Within r²SCAN+rVV10, a free-standing (001) slab of polar orthorhombic (Pca21) HfO2 with 2 cation layers (2 × (2 F in place of one O) on each side of the 26 Å² cell, polar c-axis, sides named by the as-cut polarization direction) (remark: not checked against measurements; the film left that phase as it relaxed, and what it became depends on the search) is found to have an interlayer spacing between cation layers 1 and 2 (numbered from the positively polarized surface) of 2.803 angstrom.

Within r²SCAN+rVV10, a free-standing (111) slab of polar orthorhombic (Pca21) ZrO2 with 5 cation layers (P along c, 1 F⁻ adsorbed on the P+ surface and 1 F substituting for O on the P− surface per 46 Å²) (remark: not checked against measurements) is found to have an interlayer spacing between cation layers 1 and 2 (numbered from the positively polarized surface) of 2.970 angstrom, an interlayer spacing between cation layers 2 and 3 (numbered from the positively polarized surface) of 2.961 angstrom, an interlayer spacing between cation layers 3 and 4 (numbered from the positively polarized surface) of 2.971 angstrom and an interlayer spacing between cation layers 4 and 5 (numbered from the positively polarized surface) of 2.955 angstrom.

a free-standing Hf0.5Zr0.5O2 slab (parent phase: tetragonal P42/nmc, orientation: (001), cation layers: 5) (Miller indices referred to a 3.6 × 3.6 × 5.2 Å cell, alternating Hf and Zr planes, clean surface) was studied in r²SCAN+rVV10 (remark: not checked against measurements), where its cation interlayer distance d_1,2, counted from the surface and averaged over the two sides of the slab equals 2.638 angstrom and its cation interlayer distance d_2,3, counted from the surface and averaged over the two sides of the slab equals 2.619 angstrom.